DFT results

| crystal | system | functional | remark | result |
|---|---|---|---|---|
| wurtzite Al0.67Sc0.33N alloyed with Lu at 12.5% of the cation sites | stress-free, one quasi-random Al26Sc16Lu6N48 cell, single domain | r²SCAN+rVV10 | - | clamped-ion contribution to the piezoelectric constant e33 -0.46 C m⁻²; ion-relaxation contribution to e33 3.43 C m⁻²; clamped-ion elastic constant C33 339 GPa |
| a-In-Zn-O (cation ratio In:Zn = 2:1) | O atom (bonded to 4 In at 2.15 to 2.22 Å), defect-free, quenched sample 2 | r²SCAN with semicore states | such values missed their lab check; a learned potential made the glass; the sign means little, as η is near 1 | ¹⁷O quadrupole coupling constant (C_Q) -1.92 MHz |
| gas-phase dissociative electron attachment e⁻ + AlF3(NHMe2) → AlF3⁻ + HNMe2 | - | ωB97M-V//ωB97X-D3(BJ) | not checked against measurements | minimum energy thermochemically required for the reaction at 0 K 1.08 eV |
| perovskite SrTiO3 with 4 Ba for Sr in 8 formula units | one quasi-random cell, (110) film at +2% biaxial strain, space group Cc | r²SCAN+rVV10 | not checked against measurements; for one orientation of the dopants | effective coordination number of Ba 11.8; maximum barium offset with respect to its site in the ideal structure 0.11 Å; mean bond distance around Ti 1.948 Å; shortest Ti bond length 1.858 Å; effective coordination number of Ti 5.2; maximum titanium offset with respect to its site in the ideal structure 0.21 Å |